| Formula | Symmetry | Theory | Static εr |
|---|---|---|---|
| ν-DyBO3 | P-1 | r2SCAN | 11.6 |